{"compound": "amorphous In-Ga-Zn-O (In:Ga:Zn = 2:1:2)", "system": "In atom (bonded to 6 O; 3.72 Å from the defect) at interstitial H (charge +1; as a hydroxyl; nearest metals Zn at 2.5 Å, In at 2.7 Å, Zn at 2.7 Å, In at 2.8 Å and In at 3.5 Å)", "method": "r²SCAN", "remark": "such values missed their lab check, which had only other elements; a learned potential made the glass; includes a lasting rearrangement of the glass; the sign means little, as η is near 1", "quadrupole coupling C_Q of ¹¹⁵In [MHz]": -77, "field-gradient asymmetry η": 0.94}
{"compound": "amorphous In-Ga-Zn oxide (In:Ga:Zn = 5:1:6)", "system": "In atom (bonded to 5 O at 2.08 to 2.38 Å), defect-free, quenched sample 6", "method": "HSE06 on r2SCAN geometries", "remark": "such values missed their lab check, which had only other elements; a learned potential made the glass", "quadrupole coupling C_Q of ¹¹⁵In [MHz]": 315}
{"compound": "amorphous In-Ga-Zn-O (In:Ga:Zn = 3:1:1)", "system": "In atom (with a share of the trapped electrons; neighbours O at 2.17, 2.22, 2.26, 2.29 and 2.34 Å; nearest metal In at 2.86 Å; 1.82 Å from the defect) at an O vacancy with one H 2.8 Å away (charge -1; as H on metal; the missing O was bonded to 3 In; the metals nearest to the vacant site are In at 1.6 Å, In at 1.8 Å, In at 2.3 Å, In at 3.2 Å and Ga at 3.6 Å)", "method": "r²SCAN", "remark": "such values missed their lab check, which had only other elements; a learned potential made the glass; it may ionize in a larger cell; metals trap two of the electrons, and in HSE06 such forms are almost never as stable as charge +1", "quadrupole coupling C_Q of ¹¹⁵In [MHz]": 181, "field-gradient asymmetry η": 0.54}
{"compound": "amorphous In-Ga-Zn-O (In:Ga:Zn = 2:3:1)", "system": "In atom (bonded to 6 O; to 5 O without the defect; 2.64 Å from the defect) at interstitial H (charge +1; as a hydroxyl; nearest metals Zn at 2.5 Å, Ga at 2.6 Å, In at 2.6 Å, In at 2.7 Å and In at 2.7 Å)", "method": "LAK on r2SCAN geometries", "remark": "such values missed their lab check, which had only other elements; a learned potential made the glass; the sign means little, as η is near 1", "quadrupole coupling C_Q of ¹¹⁵In [MHz]": -206}
{"compound": "amorphous In-Ga-Zn-O (In:Ga:Zn = 1:2:1)", "system": "In atom (bonded to 4 O; to 5 O without the defect; 2.44 Å from the defect) at an O vacancy (charge +2; the missing O was bonded to 2 In and 1 Ga; nearest metals Ga at 2.4 Å, In at 2.4 Å, In at 2.4 Å, Zn at 3.0 Å and In at 3.6 Å)", "method": "LAK on r2SCAN geometries", "remark": "such values missed their lab check, which had only other elements; a learned potential made the glass", "quadrupole coupling C_Q of ¹¹⁵In [MHz]": -304}
{"compound": "In2O3 (amorphous)", "system": "In atom (bonded to 6 O at 2.09 to 2.36 Å) (the higher in coupling of 2 such), defect-free, quenched sample 5", "method": "r²SCAN", "remark": "such values missed their lab check, which had only other elements; a learned potential made the glass", "quadrupole coupling C_Q of ¹¹⁵In [MHz]": 184, "field-gradient asymmetry η": 0.61}
{"compound": "amorphous In-Ga-Zn-O (In:Ga:Zn = 3:1:2)", "system": "In atom (with a share of the trapped electrons; neighbours O at 2.28, 2.30, 2.30 and 2.45 Å; nearest metal Zn at 3.21 Å; 1.8 Å from the defect) at an O vacancy with one H 2.1 Å away (charge -1; as H on metal; the missing O was bonded to 3 In; the metals nearest to the vacant site are In at 1.8 Å, In at 2.1 Å, In at 2.5 Å, In at 3.7 Å and In at 3.7 Å)", "method": "r²SCAN", "remark": "such values missed their lab check, which had only other elements; a learned potential made the glass; the structure isn't a minimum in HSE06; it may ionize in a larger cell; metals trap two of the electrons, and in HSE06 such forms are almost never as stable as charge +1", "quadrupole coupling C_Q of ¹¹⁵In [MHz]": -201, "field-gradient asymmetry η": 0.81}
{"compound": "amorphous In-Ga-Zn oxide (In:Ga:Zn = 3:2:1)", "system": "In atom (bonded to 6 O at 2.15 to 2.32 Å), defect-free, quenched sample 3", "method": "r²SCAN", "remark": "such values missed their lab check, which had only other elements; a learned potential made the glass", "quadrupole coupling C_Q of ¹¹⁵In [MHz]": 116, "field-gradient asymmetry η": 0.55}
{"compound": "amorphous In-Ga mixed oxide with a molar In-to-Ga ratio of 2:1", "system": "In atom (with a share of the trapped electrons; neighbours O at 2.10, 2.24 and 2.28 Å; nearest metal Ga at 2.63 Å; 2.55 Å from the defect) at interstitial H (charge -1; as a hydroxyl; nearest metals In at 2.6 Å, In at 2.6 Å, In at 2.6 Å, Ga at 2.8 Å and In at 2.9 Å)", "method": "HSE06 on r2SCAN geometries", "remark": "such values missed their lab check, which had only other elements; a learned potential made the glass; it may ionize in a larger cell; metals trap two of the electrons, and in HSE06 such forms are almost never as stable as charge +1", "quadrupole coupling C_Q of ¹¹⁵In [MHz]": -500, "field-gradient asymmetry η": 0.36}
{"compound": "amorphous In-Ga-Zn-O (In:Ga:Zn = 10:1:1)", "system": "In atom (with a share of the trapped electrons; neighbours O at 2.06, 2.14, 2.15 and 2.45 Å; nearest metal In at 2.85 Å; 2.05 Å from the defect) at an O vacancy (charge 0; the missing O was bonded to 3 In and 1 Zn; nearest metals In at 2.1 Å, In at 2.1 Å, Zn at 2.6 Å, In at 2.9 Å and Zn at 3.7 Å)", "method": "LAK on r2SCAN geometries", "remark": "such values missed their lab check, which had only other elements; a learned potential made the glass; the sign means little, as η is near 1", "quadrupole coupling C_Q of ¹¹⁵In [MHz]": 173, "field-gradient asymmetry η": 0.91}
{"compound": "amorphous In-Zn mixed oxide with a molar In-to-Zn ratio of 5:1", "system": "In atom (bonded to 5 O at 2.06 to 2.21 Å) (the higher in coupling of 2 such), defect-free, quenched sample 5", "method": "HSE06 on r2SCAN geometries", "remark": "such values missed their lab check, which had only other elements; a learned potential made the glass", "quadrupole coupling C_Q of ¹¹⁵In [MHz]": 233}
{"compound": "amorphous In-Zn oxide (In:Zn = 1:2)", "system": "In atom (bonded to 6 O; 2.58 Å from the defect) at interstitial H (charge +1; as a hydroxyl; nearest metals Zn at 2.5 Å, In at 2.6 Å, Zn at 2.6 Å, Zn at 2.6 Å and In at 3.0 Å)", "method": "HSE06 on r2SCAN geometries", "remark": "such values missed their lab check, which had only other elements; a learned potential made the glass; includes a lasting rearrangement of the glass", "quadrupole coupling C_Q of ¹¹⁵In [MHz]": -270}
{"compound": "amorphous In-Ga-Zn-O (In:Ga:Zn = 4:1:1)", "system": "In atom (bonded to 5 O and 1 H; to 6 O without the defect; 1.89 Å from the defect) at an O vacancy with one H 4.1 Å away (charge -1; as H on metal; the missing O was bonded to 3 In and 1 Ga; the metals nearest to the vacant site are In at 1.6 Å, In at 1.7 Å, In at 2.5 Å, In at 3.3 Å and In at 3.4 Å)", "method": "r²SCAN", "remark": "such values missed their lab check, which had only other elements; a learned potential made the glass; it may ionize in a larger cell; metals trap two of the electrons, and in HSE06 such forms are almost never as stable as charge +1", "quadrupole coupling C_Q of ¹¹⁵In [MHz]": 121, "field-gradient asymmetry η": 0.75}
{"compound": "amorphous In-Ga-Zn-O (In:Ga:Zn = 5:1:3)", "system": "In atom (bonded to 5 O; 2.94 Å from the defect) at interstitial H (charge +1; as a hydroxyl; nearest metals In at 2.5 Å, Ga at 2.5 Å, Zn at 2.9 Å, In at 2.9 Å and In at 3.1 Å)", "method": "r²SCAN", "remark": "such values missed their lab check, which had only other elements; a learned potential made the glass; includes a lasting rearrangement of the glass", "quadrupole coupling C_Q of ¹¹⁵In [MHz]": -296, "field-gradient asymmetry η": 0.34}
{"compound": "amorphous In-Ga mixed oxide with a molar In-to-Ga ratio of 1:1", "system": "In atom (bonded to 4 O; 3.78 Å from the defect) at an O vacancy holding two H (charge 0; as two H on metals; the missing O was bonded to 3 In and 1 Ga; nearest metals In at 1.9 Å, In at 2.1 Å, Ga at 2.4 Å, In at 2.5 Å and In at 3.9 Å)", "method": "LAK on r2SCAN geometries", "remark": "such values missed their lab check, which had only other elements; a learned potential made the glass", "quadrupole coupling C_Q of ¹¹⁵In [MHz]": 381}
{"compound": "amorphous In-Zn oxide (In:Zn = 1:1)", "system": "In atom (bonded to 6 O; 3.47 Å from the defect) at interstitial H (charge -1; as a hydroxyl; nearest metals In at 2.6 Å, In at 2.7 Å, In at 3.2 Å, In at 3.2 Å and In at 3.4 Å)", "method": "HSE06 on r2SCAN geometries", "remark": "such values missed their lab check, which had only other elements; a learned potential made the glass; it may ionize in a larger cell; metals trap two of the electrons, and in HSE06 such forms are almost never as stable as charge +1", "quadrupole coupling C_Q of ¹¹⁵In [MHz]": -180}